crystal & symmetry & method & result \\
\hline
E-Mg₃Cr₂Al₁₈ & - & r²SCAN & nearest-neighbour bond length d(Cr–Al) 2.55 Å; shortest Al–Al distance 2.70 Å; nearest-neighbour bond length d(Mg–Al) 3.09 Å; shortest Mg–Mg distance 3.12 Å \\
RhIrB & P2₁/m & r²SCAN & nearest-neighbour bond length d(Rh–B) 2.10 Å; nearest-neighbour bond length d(Ir–B) 2.12 Å \\
LaMgBi₂ & P4/nmm & r2SCAN+rVV10 & nearest-neighbour bond length d(Mg–Bi) 3.02 Å; shortest Bi–Bi distance 3.25 Å; nearest-neighbour bond length d(La–Bi) 3.39 Å \\
Sc5Ru6Al & Immm & r²SCAN & nearest-neighbour bond length d(Sc–Ru) 2.66 Å; nearest-neighbour bond length d(Ru–Al) 2.69 Å \\
V₂FeCo & P4/mmm & r²SCAN & nearest-neighbour bond length d(V–Co) 2.51 Å; nearest-neighbour bond length d(V–Fe) 2.51 Å \\
AuInSn2 & Cmcm & r²SCAN & nearest-neighbour bond length d(Au–In) 2.81 Å; nearest-neighbour bond length d(Au–Sn) 2.84 Å \\
Li₈Sm₇Ge₁₀ & Cmmm & r²SCAN & shortest Ge–Ge distance 2.48 Å; nearest-neighbour bond length d(Li–Ge) 2.55 Å; shortest Li–Li distance 2.57 Å; nearest-neighbour bond length d(Sm–Ge) 3.07 Å; nearest-neighbour bond length d(Li–Sm) 3.10 Å \\
Mg₆Ga₅Sn & Cmmm & r²SCAN & nearest-neighbour bond length d(Mg–Ga) 2.91 Å; shortest Ga–Ga distance 2.94 Å; nearest-neighbour bond length d(Mg–Sn) 3.05 Å \\
Ca₄Ga₃Sn & Pmm2 & r²SCAN & shortest Ga–Ga distance 2.57 Å; nearest-neighbour bond length d(Ga–Sn) 2.74 Å; nearest-neighbour bond length d(Ca–Ga) 3.16 Å; nearest-neighbour bond length d(Ca–Sn) 3.23 Å \\
Ti₁₁Au₄Zn₉ & Cmmm & r²SCAN & shortest Zn–Zn distance 2.70 Å; nearest-neighbour bond length d(Ti–Au) 2.73 Å; nearest-neighbour bond length d(Ti–Zn) 2.75 Å; nearest-neighbour bond length d(Au–Zn) 2.83 Å \\
MgSnGeO₅ & C2/c & r²SCAN & nearest-neighbour bond length d(Ge–O) 1.75 Å; nearest-neighbour bond length d(Mg–O) 2.02 Å; nearest-neighbour bond length d(Sn–O) 2.02 Å \\
RbBaUO4 & I4mm & r2SCAN+U & nearest-neighbour bond length d(U–O) 2.05 Å; nearest-neighbour bond length d(Ba–O) 2.65 Å; nearest-neighbour bond length d(Rb–O) 2.72 Å \\
LiPbClF2 & Cmcm & r²SCAN & nearest-neighbour bond length d(Li–F) 1.91 Å; nearest-neighbour bond length d(Pb–F) 2.47 Å; nearest-neighbour bond length d(Li–Cl) 3.09 Å \\
ThGeN & P2₁/m & r²SCAN & nearest-neighbour bond length d(Th–N) 2.34 Å; shortest Ge–Ge distance 2.44 Å \\
Mn₆Rh₅Au & Immm & r²SCAN & nearest-neighbour bond length d(Mn–Rh) 2.62 Å; nearest-neighbour bond length d(Mn–Au) 2.68 Å \\
CuGa₂O(SeO₃)₃ & Pmna & r2SCAN+U & nearest-neighbour bond length d(Se–O) 1.69 Å; nearest-neighbour bond length d(Ga–O) 1.84 Å; nearest-neighbour bond length d(Cu–O) 1.91 Å \\